Crystal & Symmetry & Theory & Calculated band gap [eV] \\
\hline
LiOH·2H2O & Ama2 & HSE06 & 6.56 \\
Li4CaP2 & R-3m & HSE06 & 1.74 \\
MgIn2SnSb4 & I-42m & r²SCAN & 0.43 \\
BaMnRuH6 & Fdd2 & r²SCAN & 1.03 \\